Calculations on MoScBa$_{2}$O$_{6}$ (C2/m) (constrained to the Ca$_{2}$ScMoO$_{6}$ lattice) with DFT (PBEsol) yield a reflectance at 589 nm of 9.607 %, a refractive index n (λ = 589 nm) of 1.898, an extinction coefficient at 589 nm of 0.031, a refractive index n (λ = 193 nm) of 2.631 and an extinction coefficient at 193 nm of 0.367.
Calculations on FeNi$_{2}$ (P2/m) with DFT (PBEsol) yield a density of electronic states g(E) within roughly 0.2 eV on either side of the Fermi level of 0.925 states/eV per atom, a spin polarisation near the Fermi level of -63.08 % and a highest spin moment of any atom of 2.593 μ_B.
Calculations on GaNaCl$_{3}$Br (Cm) (uniaxial strain ε = -1.2% along [010]) with GW (G₀W₀@HSE06) yield a calculated lowest direct band-gap energy E$_{dir}$ of 7.259 eV.
Calculations on C$_{4}$H$_{7}$BrINTe$_{2}$ (Cc) (P = 9 GPa) with DFT (LDA) yield a direction-averaged hole mass m$_{h}$ (harmonic mean) of 1.455 m0.
Calculations on C$_{14}$H$_{8}$Se$_{2}$ (Pbca) with N12 yield a calculated lowest direct band-gap energy E$_{dir}$ of 2.679 eV.
Calculations on PtCu2Al3 (P4/mmm) with LAK (remark: doubtful: it includes the strain energy of another functional's geometry) yield an E$_{form}$ of -0.45 eV/atom.
With DFT (r2SCAN), we obtain for Ni$_{7}$Mn (Im$\bar{3}$m) (constrained to the MnFe$_{7}$ lattice) a density of electronic states g(E) within roughly 0.2 eV on either side of the Fermi level of 1.215 states/eV per atom, a spin polarisation near the Fermi level of -72.68 % and a highest spin moment of any atom of 3.848 μ_B.
Calculations on PbNiLuLi (F$\bar{4}$3m) (+0.5% (001) biaxial strain) with MACE-MPA-0+D3(BJ) (machine-learned potential) yield a strain energy of 0.468 meV atom⁻¹ and a half-trace of the in-plane stress tensor (compression negative) of 0.884 GPa.
With DFT (PBEsol), we obtain for CoFe$_{5}$Si$_{2}$ (P$\bar{4}$m2) a calculated band-gap energy of 0.00 eV.
Calculations on CoFeMoGe (F$\bar{4}$3m) with r2SCAN+rVV10 yield a cell volume per atom of 12.4 Å³/atom.
With hybrid DFT (HSE06), we obtain for ordered In$_{0.2}$Al$_{0.8}$P$_{0.8}$As$_{0.2}$ (R3m) a cell volume per atom of 21.9 Å³/atom.
With DFT (PBEsol), we obtain for NiPd$_{3}$Fe$_{3}$Mn (Pmm2) a calculated band-gap energy of 0.00 eV.
With WC, we obtain for CdGa4Sb4S (R3m) a cell volume per atom of 28.3 Å³/atom.
Calculations on InCo$_{2}$Y (Pmma) with EV93 yield a magnetic moment of 0.71 Bohr magnetons per atom.
Calculations on HfCrCN (Imma) with PBEsol+DMFT yield a largest screened d-shell local moment in the paramagnetic phase of 2.556 μ_B and a largest unscreened (instantaneous) d-shell local moment of 2.930 μ_B.
In the lab, ZnSe (P63mc) shows a band gap of 2.83 eV (wurtzite, 300 K, direct). Calculations on hexagonal ZnSe with r2SCANh yield a calculated band-gap energy of 2.45 eV.
Calculations on CuNb$_{8}$ (I4/mmm) with DFT (r2SCAN) yield a density of electronic states g(E) within roughly 0.2 eV on either side of the Fermi level of 1.008 states/eV per atom.
Calculations on AgCdAsS4 (I-4) with DFT (r2SCAN) yield a compression modulus of 31 GPa.
With hybrid DFT (HSE06), we obtain for ordered Cd$_{0.75}$Zn$_{0.25}$S$_{0.25}$Se$_{0.75}$ (P3m1) a calculated band-gap energy of 1.63 eV.
Calculations on BiAlPb$_{2}$O$_{6}$ (Fm$\bar{3}$m) with DFT (r2SCAN) yield a cell volume per atom of 12.8 Å³/atom.
Calculations on IrV$_{5}$ (Cmmm) (P = 8 GPa) with rVV10 yield a cell volume per atom of 13.2 Å³/atom.
With rVV10, we obtain for C$_{10}$H$_{10}$Cl$_{2}$CdN$_{6}$O$_{2}$ (P$\bar{1}$) a frequency of the lowest Γ-point optical mode (negative values denote imaginary frequencies) of 25.21 cm-1.
With DFT (r2SCAN), we obtain for In$_{4}$AgCu$_{3}$Hf$_{4}$Mg$_{4}$ (P$\bar{4}$3m) (remark: doubtful) a density of electronic states g(E) within roughly 0.4 eV on either side of the Fermi level of 0.394 states/eV per atom.
Calculations on GaMnMo$_{4}$Se$_{8}$ (F$\bar{4}$3m) with DFT (PBEsol) yield a lattice parameter a of 10.43 Å, a ρ of 6.675 g/cm^3, a mean nearest-neighbour (NN) spacing of 2.374 Å, a shortest Mo–X distance (X in the first shell) of 2.424 Å and a longest Mo bond length in the first coordination shell of 2.424 Å.
With DFT (PBEsol), we obtain for NbSr$_{3}$N$_{3}$ (Cmcm) (constrained to the Ca$_{3}$NbN$_{3}$ lattice) a G$_{VRH}$ of 47.49 GPa, an E$_{VRH}$ of 127.6 GPa, a Poisson's ratio (Hill) of 0.343, a polycrystalline P-wave velocity of 5.937 km s⁻¹ and a transverse sound velocity v$_{t}$ of the polycrystalline aggregate of 2.900 km s⁻¹.
With hybrid DFT (HSE06), we obtain for BiMn$_{2}$Sb$_{3}$ (Fmm2) (constrained to the Ti$_{2}$BiSb$_{3}$ lattice) a magnetic moment of 1.26 Bohr magnetons per atom.
Calculations on ordered Mg$_{0.4}$Hg$_{0.4}$Zn$_{0.2}$Se (Imm2) with DFT (PBEsol) yield a transverse sound velocity v$_{t}$ of the polycrystalline aggregate of 1.678 km s⁻¹ and a Θ$_{D}$ (elastic) of 188.8 K.
As measured, WO2 (monoclinic, P21/c) at ambient pressure has a density of 10.8 g/cm³ (298 K). Calculations on rutile WO2 (P42/mnm) (at 4.5 GPa) with DFT (r2SCAN) yield a lattice parameter a of 4.958 Å, a lattice parameter c of 2.671 Å, a ρ of 10.92 g/cm^3, a mean nearest-neighbour (NN) spacing of 1.960 Å, a shortest O–X distance (X in the first shell) of 1.960 Å and a longest O bond length in the first coordination shell of 2.043 Å.
With DFT (PBEsol), we obtain for PbSnMgSe3 (I4mm) (remark: doubtful: the gap is so narrow that the bands may be inverted) a direction-averaged hole mass m$_{h}$ (harmonic mean) of 0.227 m0.
Calculations on ZrS2 (P63mc) (+1% biaxial strain in the (0001) plane) with SCAN+rVV10 yield a cell volume per atom of 23.5 Å³/atom.
Calculations on brownmillerite Al$_{2}$Ca$_{2}$O$_{5}$ (P = 8 GPa) with hybrid DFT (HSE06) yield a calculated lowest direct band-gap energy E$_{dir}$ of 5.532 eV.
Calculations on C$_{2}$H$_{6}$Hg (P2$_{1}$/c) with HSE06+D3 yield a calculated lowest direct band-gap energy E$_{dir}$ of 5.350 eV.